{"compound": "O-vacancy–H complex near the SiO2/Si0.5Ge0.5(001) interface (Si0.5Ge0.5 strained to Si)", "system": "distance from interface 1 into the Si0.5Ge0.5: 0.3 Å", "method": "r²SCAN", "remark": "one site in one model; shallow levels aren't counted", "stable charge with the Fermi level at the VBM of Si0.5Ge0.5 [e]": 1, "stable charge with the Fermi level at the CBM of Si0.5Ge0.5 [e]": -1}